DFT results

Formula; Symmetry; Theory; Result
hexagonal Li2ZnB2; P-6m2; GGA-PBE; "theoretical density 2.79 g/cm3; decomposition energy ΔEd (compound minus competing phases) 89 meV atom⁻¹; cohesive energy Ec 3.49 eV per atom; DOS at the Fermi level 0.22 per eV per atom"
orthorhombic SrMnTc2O6; Pmn21; r2SCAN+U; ΔEf -2.1 eV per atom
rhombohedral Na2RuNbO6; R-3; r²SCAN; theoretical energy gap 1.1 eV
Ba6O5(OH)2; P1; r²SCAN; "theoretical density 5.61 g/cm3; decomposition energy ΔEd (compound minus competing phases) 20 meV atom⁻¹; cohesive energy Ec 4.92 eV per atom"
tetragonal LiTlCu2S2; P4/nmm; r²SCAN; "theoretical density 6.20 g/cm3; decomposition energy ΔEd (compound minus competing phases) 36 meV atom⁻¹; cohesive energy Ec 3.47 eV per atom"
trigonal Ce3AcTe2F8; P3m1; r2SCAN+U; bulk modulus B0 90 GPa
orthorhombic Co3Cr2F15; Pnma; r2SCAN+U; "maximum local moment m_max 3.10 Bohr magnetons; saturation magnetisation μ_0M_s 0.00 T; E(lowest non-FM order) − E(FM) -86 meV per magnetic atom"
cubic LiTl2LuF6; Fm-3m; r²SCAN; mean atomic volume 15 Å^3/atom